Computed values

r2SCAN+rVV10 predicts that the band of the Si-H stretch of SiH bonded to B, two Si and Sn (one mode per cell) at the reacting site after the step BH3(g) → BH2* + H* (at the two atoms of one dimer (bare Si and bare Sn)) on clean Si(001)-2×1 (2.4 nm² cell) (remark: the product may have lower forms) has a harmonic vibrational frequency of 2078 1/cm, a band position with Morse anharmonic correction of 1992 1/cm and a harmonic wavenumber after deuteration (H → D) of 1494 1/cm.
HSE06 at r2SCAN's lattice gives Si on Hf's site next to Sr on Hf's site in HfO2 (Pca21) (charge -2, C1 symmetry, local vibrational mode: the 2nd highest of 3) (remark: its lab check passed, but had no case like this) a harmonic frequency of 847 1/cm.
rev-vdW-DF2 predicts that the band of the antisymmetric deformation of CH3 bonded to N (mixed with the umbrella of CH3 bonded to N; the higher in wavenumber of 2 such; 2 modes per cell) at the reacting site before the step SiMe3* → SiMe2* + Me* (earlier: SiMe3(NMe2) dissociates at its bond to NMe2) on bare Ru(0001) (1.0 nm² cell) (remark: such values missed their lab check in r2SCAN+rVV10) has an intensity-weighted mean harmonic frequency of 1441 1/cm.
rev-vdW-DF2 predicts that the band of the O-H stretch of weakly hydrogen-bonded OH bonded to Si (2 modes per cell) at the reacting site after the step O-SiMe3* + ZrCl4 → O-ZrCl3* + SiMe3Cl (earlier: SiMe3(NMe2) binds at O-H and loses NMe2 as HNMe2) on α-cristobalite SiO2(101) with 4.9 single silanols per nm² (1.6 nm² cell) (remark: such values missed their lab check in r2SCAN+rVV10; the product may have lower forms) has an intensity-weighted mean harmonic frequency of 3649 1/cm.
HSE06 at r2SCAN's lattice gives the F_i–Zn_Ga center in gallium(III) nitride (GaN) (charge 0, C1 symmetry, local vibrational mode: the highest of 2, mainly a stretch of N-F) (remark: the structure may be metastable in r2SCAN; may lie within the host's longitudinal optical band) a harmonic frequency calculated in the 72-atom host supercell with one k-point of 889 1/cm.
r2SCAN+rVV10 gives the band of the rock of NH2 bonded to Si (one mode per cell) at the reacting site after the step N-H* + SiMe3(NMe2) → N-SiMe3* + HNMe2 on β-Si3N4(10-10) (NH2: 4.5 nm⁻², NH: 4.5 nm⁻²) (1.3 nm² cell) (remark: such values missed their lab check in r2SCAN+rVV10; the product may have lower forms) a harmonic vibrational frequency of 934 1/cm and a harmonic wavenumber after deuteration (H → D) of 743 1/cm.
rev-vdW-DF2 gives the band of the symmetric N-C stretch of CH3 bonded to N (one mode per cell) at the reacting site before the step NMe2* → NMe* + CH3* (earlier: NMe2 is adsorbed alone) on clean Mo(110) surface (1.1 nm² cell) (remark: such values missed their lab check in r2SCAN+rVV10) a harmonic vibrational frequency of 893 1/cm.
rev-vdW-DF2 gives the band of the C-H stretch of CH bonded to two C and Ru (the higher in wavenumber of 2 such; 7 modes per cell) at the reacting site after the step Ru(EtCp)2 → C14H17Ru* + H* (Ru(EtCp)2 dissociates at a C-H bond of an ethyl's CH3) on Ir(111), with a quarter layer of O in fcc hollows (2×2) (1.0 nm² cell) (remark: such values missed their lab check in r2SCAN+rVV10; the product may have lower forms) an intensity-weighted mean harmonic frequency of 3136 1/cm.